rev-vdW-DF2 gives the band of the symmetric Rh-Si stretch of SiH bonded to three Rh (one mode per cell) at the reacting site before the step SiH3* → SiH2* + H* (earlier: SiH4 dissociates at its bond to H) on clean (111) surface of rhodium (1.0 nm² per periodic cell) (remark: such values missed their lab check in r2SCAN+rVV10; two H had left the Si atom beforehand, which the equation doesn't show) a harmonic wavenumber of 433 1/cm.

ωB97M-V/SMD//B3LYP-D4 gives OH⁻ attack on a MoO2(OH)-OMoO2OH cluster representing MoO3 with Mo–O bond rupture in aqueous medium (1 additional explicit water molecule(s), etchant 1 mol/L, hydrolysis pathway) (remark: this method missed its lab check; includes the metal's uptake of water; the metal may hold too few waters; with so few waters the separated reactants lie too high, so the etchant seems too reactive; forms with a further bridge, which can be much lower, were left out) an electronic energy of the pre-reaction complex with respect to the separated reactants of -183.2 kJ mol⁻¹, an electronic energy of the Mo–O bond-breaking TS with respect to the isolated reactants of -158.2 kJ mol⁻¹ and an electronic energy of the product complex relative to the isolated reactants of -161.6 kJ mol⁻¹.

PBEsol on HSE06 geometries gives a defect pair of a substitutional phosphorus impurity at the carbon site and a substitutional vanadium impurity at the silicon site in 4H-silicon carbide (4H polytype, charge +1, spin 1/2, on the quasi-cubic site of C and the quasi-cubic site of Si, about Cs symmetry, nucleus: Si with 4 C at 1.86 to 1.93 Å, 2.69 Å from the atom with the most spin, mean of 2 alike) an atomic spin population (Voronoi partitioning) of 0.018 electrons.

BEEF-vdW on rescaled rev-vdW-DF2 geometries predicts that an interstitial O atom beneath the W(110) surface (weakest-bound O at 5.3 atoms/nm² (3/cell), most stable subsurface site at depth ≤ 2.15 Å, others still adsorbed) (remark: the same calculation in rev-vdW-DF2 missed its lab check on pure metals; metastable, as a structure with another adatom moved lies lower) has an energy relative to the adsorbed state O* of 4.23 eV.

RPBE ΔSCF on r²SCAN+rVV10 geometries gives a surface Mo atom (bonded to O and 10 Mo, and to N of the adsorbate; 1.0 Å below the adsorbate-free surface's top heavy atom) beside reacted Hf(NEt2)4 (split into C12H30HfN3 (on O) and C4H10N (on Mo)) on Mo(110), with half a layer of O in threefold hollows (2×1) (coverage 0.55 per nm²) (remark: its lab check passed, but had no case like this; other products may be lower) a BE(Mo 3d5/2) relative to the Fermi edge with single-line experimental calibration of 228.11 eV and a Mo 3d5/2 binding energy shift relative to the substrate peak of 0.21 eV.

r2SCAN predicts that an O atom (neighbours Ga at 1.79 Å (which has 4 O), In at 2.11 Å (5 O), In at 2.12 Å (6 O)) in amorphous In-Ga oxide (In:Ga = 1:1) (defect-free, quenched sample 5) (remark: not checked against measurements; a learned potential made the glass) has an initial-state ΔBE(O 1s) vs. the O mean in the defect-free film of -0.21 eV.

transition-state theory on PBEsol with r²SCAN+rVV10's prefactor predicts that a single Cu adatom at a B step (with a triangular microfacet) of Mg(0001) (remark: the same calculation in r2SCAN+rVV10 missed its lab check on barriers; the adatom is metastable, as it's lower once it enters or rearranges the surface) has a k_edge per path for hopping along the step foot (T = 25 °C) of 8.9e+07 s⁻¹, a k_edge per path for hopping along the step foot (T = 100 °C) of 6.8e+08 s⁻¹, a k_edge per path for hopping along the step foot (T = 250 °C) of 6.9e+09 s⁻¹ and a k_edge per path for hopping along the step foot (T = 400 °C) of 2.5e+10 s⁻¹.

r²SCAN ΔSCF on r²SCAN+rVV10 geometries gives a surface O atom (bonded to 4 La; 0.8 Å below the adsorbate-free surface's top heavy atom) beside intact adsorbed acetic acid on bare hexagonal La2O3(0001) surface (θ = 0.83 nm⁻²) (remark: its lab check passed, but had no case like this; at best metastable, as a reacted form is lower; a little less sure, as it converged slowly) an E_B(O 1s) (adsorbate-free surface E_vac = 0, calibrated to one experimental line) of 533.05 eV.

PBEsol on HSE06 geometries predicts that Hf on Al's site next to interstitial N in wurtzite AlN [P63mc] (charge +1, spin 1/2, about C1 symmetry, nucleus: Al with 4 N at 1.86 to 1.89 Å, 5.21 Å from the atom with the most spin) has a ²⁷Al nuclear quadrupole coupling constant (NQCC) of 2.25 MHz and an atomic spin population (Voronoi partitioning) of 0.005 electrons.

B2GP-PLYP-D3(BJ)//ωB97X-D3(BJ) gives gaseous Hf(NHMe)(NMe2)3 (name: tris(dimethylamido)(methylamido)hafnium) (remark: not checked against measurements) a vertical IP of 7.49 eV and an adiabatic IE of 6.90 eV.

r²SCAN+rVV10 on r²SCAN geometries predicts that an extra Ni atom in organosilicate glass (SiCOH) with CH2 as a quarter of its bridges (charge +1, Fermi level at mid-gap, mean over cells' lowest sites) (remark: not checked against measurements; the glass is a bond-switching model) has a solution energy with bulk nickel as the reference state of 2.86 eV and an E_sol vs. isolated Ni atom of -1.99 eV.

HSE06 on r²SCAN geometries gives F-43m BP containing 6.7×10²⁰ cm⁻³ of S_P defects (1.56% of P sites) (without spin-orbit coupling, periodic arrangement of neutral dopant atoms, undoped bulk r2SCAN cell dimensions) (remark: this method missed its lab check) a calculated doping-induced band gap change between the host-like band edges of -0.034 eV.

DD-PBE0 on HSE06 geometries predicts that Ca on Hf's site next to Sn on Hf's site in monoclinic HfO2 [P21/c] (charge -1, spin 1/2, about C1 symmetry, nucleus: Ca with 7 O at 2.19 to 2.44 Å, part of the defect, 2.44 Å from the atom with the most spin) (remark: this charge is never the stable one) has a C_Q(⁴³Ca) of -4.45 MHz and an atomic spin population (Voronoi partitioning) of 0.010 electrons.

LC-ωPBE-D3(BJ)/SMD//B3LYP-D4 predicts that Si–O scission in Si(OH)3-OH(aq) by F⁻(aq) (1 M etchant, no further explicit water, associative path) (remark: this method missed its lab check; the change with temperature is unreliable; with so few waters the barrier may be far off) has a log10(k_Eyring/s⁻¹) per bond at 80 °C with 1 mol/L etchant of 3.3.

r²SCAN with semicore states predicts that a Zn atom (bonded to 4 O at 1.91 to 2.10 Å) in amorphous InZnO_x (In/Zn = 1/3) (no defects, quench #7) (remark: such values missed their lab check; a learned potential made the glass) has a zinc-67 quadrupolar coupling C_Q of -23.5 MHz.

ωB97M-V/SMD//B3LYP-D4 predicts that the intermediate in the aqueous cleavage of the Si-C bond of Si(OH)F2-CH3 (a cluster model of a low-k organosilicate) by water (helped by ethylenediamine) (3 further explicit waters, etchant at 1 mol/L, associative path; at this point: adduct) has a Wiberg bond index (WBI) for the Si-C bond to the departing group of 0.76, an intrinsic atomic orbital partial charge on the central silicon atom of 1.85 e and a charge of the departing C atom in the intrinsic atomic orbital basis of -0.93 e.

r2SCAN predicts that a near-interface O vacancy with 2 N substituting for 2 adjacent O in model 2 of a-SiO2 on a-InGaZnO4 (in the amorphous SiO2, 0.4 Å away from interface 1) (remark: one site in one model; one charge is only metastable; includes a wider rearrangement of the stack; its depth differs with its charge; the same calculation in HSE06 missed its lab check) has a thermodynamic charge-state transition energy (0/-2) measured from the valence band top of amorphous InGaZnO4 of 2.87 eV.

HSE06 on r²SCAN geometries predicts that an O atom (bonded to 3 Ga; 3.03 Å from the defect) at interstitial H (charge -1; as a hydroxyl; nearest metals Ga at 2.3 Å, Ga at 2.4 Å, Ga at 2.6 Å, Zn at 2.7 Å and Ga at 3.1 Å) in amorphous GaZnO_x (Ga/Zn = 5/1) (remark: such values missed their lab check; a learned potential made the glass; metals trap two of the electrons) has a ¹⁷O QCC (C_Q) of 5.17 MHz.

harmonic transition-state theory on rev-vdW-DF2 predicts that the dissociation of adsorbed SiH3Cl into adsorbed SiH2Cl and adsorbed H on the Si-terminated (011) surface of IrSi (b < a < c setting) precovered with 5.1 F per nm² (slab cell with a surface area of 1.57 nm²) (remark: this method missed its lab check on clean surfaces' barriers; it may split as it lands) has a log10(k_1/s⁻¹), forward step, T = 200 °C of 11.2, a log10(k_1/s⁻¹), forward step, T = 300 °C of 11.3 and a log10(k_1/s⁻¹), forward step, T = 400 °C of 11.4.

rev-vdW-DF2//r²SCAN+rVV10 gives the reaction Cl* + H* → HCl(g) (recombinative desorption) at the two atoms of the upper terrace's last dimer (Si-Cl and Ge-H) on otherwise clean, 2×1-reconstructed (001) face of silicon with rebonded steps of type SB (in-plane supercell area 4.73 nm²) (remark: r2SCAN+rVV10 missed its lab check on barriers; a bare dimer is flat rather than buckled in some state; a structure isn't fully relaxed; no saddle was found; other bonds change too; the steps were kept buckled, though a level form with spins is lower in some methods) an E_act of 2.07 eV.

r²SCAN+rVV10//rev-vdW-DF2 gives SiH2I2 adsorbed on Si-terminated PtSi(011) (axes b < a < c) precovered with 5.1 F per nm² (1.58 nm² cell) (remark: the same calculation in rev-vdW-DF2 missed its lab check on clean surfaces; it may split as it lands) an adsorbate binding energy (negative = attractive) of -0.54 eV.

HISS predicts that a vacancy of P in zinc-blende GaP [F-43m] (net spin 1 μB at charge +2 and 0 μB at charge +1) (remark: one charge is never the lowest (negative U); such values missed their lab check) has a vertical PL energy, conduction band electron captured by the defect at q = +2 of 1.59 eV and a vertical optical transition energy for hole ionization at q = +2 of 0.95 eV.

non-spin-polarized r²SCAN+rVV10//rev-vdW-DF2 in VASP gives SiCl2N(CH3)2* dissociation into N(CH3)2* and SiCl2* on the CoSi2(110) surface (remark: the same calculation in rev-vdW-DF2 missed its lab check; these minima needn't be the lowest) an E_a,fwd (from the adjacent pre-TS minimum) of 0.352 eV and a reverse activation energy relative to the adjacent product-side local minimum of 0.832 eV.

r2SCAN predicts that a defect pair of a substitutional cadmium impurity at the gallium site and a substitutional magnesium impurity at the gallium site (Cd_Ga–Mg_Ga) in wurtzite gallium nitride (lowest-energy structure taken separately for each charge) (remark: not checked against measurements) has a lowest eigenvalue of the elastic dipole tensor in charge state -1, with the Fermi level at the VBM (positive for lattice expansion) of 10.5 eV, an elastic dipole P_mid (intermediate eigenvalue, positive for outward expansion of the crystal), charge -1, E_F = VBM of 15.0 eV and a maximum principal elastic dipole, charge -1, E_F − E_VBM = 0 (positive for expansion) of 15.8 eV.

PBEsol predicts that Th diffusion in the fcc Ir matrix, away from grain boundaries (remark: the same calculation in r2SCAN missed its lab check) has an activation energy for diffusion (including any defect formation energy) of 3.38 eV.

r2SCAN predicts that amorphous ZrO2 with one added La atom (net charge +3, mean of the cells) (remark: not checked against measurements; a learned potential made the glass; a lower path may be missing) has an E_m for migration 10 Å away from the lowest-energy site of 6.05 eV.

r²SCAN ΔSCF on r²SCAN+rVV10 geometries gives a C atom (bonded to H, 2 C and Mo, and to Ru of the surface; C-C 1.43 Å, C-Mo 2.38 Å, C-surface Ru 2.49 Å) of intact adsorbed Mo(C6H6)2 on clean (0001) surface of ruthenium (θ = 0.99 nm⁻²) (remark: not checked against measurements; partly dissociated, with a bond stretched by over 18%; at best metastable, as a reacted form is lower) a core-level C 1s binding-energy shift (relative to C bonded to H, 2 C and Mo in gaseous Mo(C6H6)2, after adding the adsorbate-free surface's work function) of -0.28 eV, an initial-state part of the C 1s shift (relative to C bonded to H, 2 C and Mo in gaseous Mo(C6H6)2, after adding the adsorbate-free surface's work function) of 2.23 eV and a final-state (screening) part of the C 1s shift (relative to C bonded to H, 2 C and Mo in gaseous Mo(C6H6)2, after adding the adsorbate-free surface's work function) of -2.51 eV.

LAK ΔSCF on r²SCAN geometries gives an O atom (of a hydroxyl; neighbours Ga at 1.96 Å (which has 5 O), Zn at 2.06 Å (3 O); H at 0.969 Å; 0.97 Å from the defect) at interstitial H (charge -1; as a hydroxyl; nearest metals Zn at 2.5 Å, Ga at 2.5 Å, Ga at 2.6 Å, Zn at 2.9 Å and Ga at 3.1 Å) in amorphous oxide with a metal composition of In:Ga:Zn = 1:2:1 (remark: a learned potential made the glass; it may ionize in a larger cell; metals trap two of the electrons, and in HSE06 such forms are almost never as stable as charge +1; includes a lasting rearrangement of the glass; without the cell's charged background, about 0.2 eV higher per unit of positive charge) an oxygen 1s core-level binding energy minus its mean value in the film without defects of 0.41 eV.

PBEsol gives an anatase TiO2 supercell of 16 formula units with 1 La and 1 Sb substituting for Ti (space group P1, fully optimized lattice, most stable atomic arrangement found) (remark: not checked against measurements; functionals give different space groups) a lowest zone-centre optical mode frequency (48-atom cell, LO–TO splitting neglected) of 50 1/cm and a Gamma-point frequency of the top optical branch (48-atom cell, nonanalytic term omitted) of 903 1/cm.

harmonic transition-state theory on RPBE//rev-vdW-DF2 predicts that Al(CH2CHCH2)Cl* dissociation to AlCl* + CH2CHCH2* on Ni2Al3(10-11)-Al has a log10(k_1/s⁻¹), forward step, T = 200 °C of 7.5, a log10(k_1/s⁻¹), forward step, T = 300 °C of 8.6, a log10(k_1/s⁻¹), forward step, T = 400 °C of 9.4 and a log10 of the reverse rate constant in s⁻¹ at 300 °C, per site at unit coverages of 2.9.

r2SCAN predicts that Ge on Si's site next to N on Si's site in diamond cubic Si [Fd-3m] (net spin 1 μB at charge 0 and 0 μB at charge -1) (remark: this method missed its lab check) has a charge-state transition level (0/−1) referenced to the VBM of 0.63 eV and a charge-state transition level (0/−1) under the CBM of 0.14 eV.

r²SCAN with half a core hole predicts that an O atom (neighbours In at 2.08 Å (which has 6 O), In at 2.11 Å (6 O), In at 2.26 Å (7 O)) in amorphous InGaO_x (In/Ga = 2/1) (defect-free quenched configuration #2, spectral broadening 1 eV, measured ZnO peak used as the energy calibration standard) (remark: not checked against measurements; a learned potential made the glass) has an O K-edge σ_abs at peak 1 of 4 of 1.39 Mb, an O K-edge absorption cross section at the 2nd of 4 peaks of 0.73 Mb, an O K-edge XAS peak height (absolute cross section, 3rd of 4 peaks) of 0.83 Mb and a peak absorption cross section σ_peak at the oxygen K edge (4th peak out of 4) of 0.51 Mb.